crystal; system; method; remark; mole fraction at the temperature giving a vapor pressure of 1 Torr
gaseous Zn4(C5H9O2)4(Et)4 in the saturated vapor over solid Zn4(C5H9O2)4(Et)4 (C5H9O2 has SMILES [O-]CC1CCCO1); molecular crystal, SG I41/a, 2 f.u./primitive cell; r²SCAN+rVV10//rev-vdW-DF2; "the same calculation in rev-vdW-DF2 missed its lab check on differences between like compounds; melting and decomposition are ignored"; 0.35